Within HSE06 hybrid DFT, orthorhombic Ba4TeSeH4 (Cmmm, no. 65) is found to have an average distance between Se and its 20 nearest neighbours of 3.929 Å.